Simulation summary

HSE06@PBE run on Au2BrCl (I4_1md, tetragonal) finished: calculated smallest direct gap = 2.195 eV